Simulation summary

clean RuAl(110) surface with an adsorbed Pt_6 cluster, lowest heaped or upright form / DFT-PBEsol / smallest Pt-Pt separation within the cluster: 2.60 Å / nearest-neighbour distance to surface Al: 2.34 Å / q$_B$(cluster): -2.89 e / total Hirshfeld spin moment of the cluster: 0.0 μ_B / adhesion energy relative to the free cluster frozen in its supported geometry (positive = bound): 16.87 eV